With r2SCAN+rVV10, we obtain for orthorhombic KPdPu2Se4 (Cmcm, No. 63) an occupation n_3p per K atom of 6.0, an occupied K 3p band center relative to the Fermi level of -14.00 eV, an occupation n_4d per Pd atom of 9.1, an occupied Pd 4d band center relative to the Fermi level of -2.52 eV, an occupation n_6d per Pu atom of 2.2 and an occupation n_5f per Pu atom of 5.3.